Calculated properties

Crystal	Functional	C-H separation at the saddle point for the dissociating bond [angstrom]	Imaginary frequency of the transition state (magnitude, rigid slab) [1/cm]	Transition-state net Bader charge of the adsorbate [e]	ZPE correction to E_a,fwd [eV]
the reaction CH2CHCCH* → CHCHCCH* + H* on Ru(10-11)	rev-vdW-DF2	1.57	848	-0.85	-0.11